Calculated properties

## gaseous TaEt, name: ethyltantalum
r2SCAN-D4//ωB97X-D3(BJ) results
remark: the singlet is spin-contaminated, so the true gap is probably about twice this
triplet-to-singlet electronic energy change: 0.03 eV

## gaseous P(NH2), name: amidophosphorus
r2SCAN-D4//ωB97X-D3(BJ) results
remark: the singlet is spin-contaminated, so the true gap may differ much; a ground state's spin is unsure
triplet-to-singlet electronic energy change: 0.05 eV